Computed values

Task: estimate the WC result for V4Co4SiGe3 (space group P-43m) (remark: doubtful: it includes the strain energy of another functional's geometry).
Answer: energy of mixing from VCoSi and VCoGe in the F-43m structure 0.434 meV/atom